First-principles data

| compound | symmetry | case | theory | result |
|---|---|---|---|---|
| half-Heusler YPdSb | F-43m | (100) surface, ending in Pd over YSb, from the bulk band edges | r2SCAN | valence band maximum below the vacuum level 3.7 eV |
| monoclinic Cu2Sb2Se5 | #12 | - | r²SCAN+rVV10 | E_exf per unit area 21.6 meV/Å^2; energy cost per atom of exfoliating a layer 61 meV per atom; interlayer binding energy for an energetically more favourable stacking 22.3 meV/Å^2; monolayer density of states at the Fermi level 0.49 per eV per atom; Φ_monolayer 5.57 eV |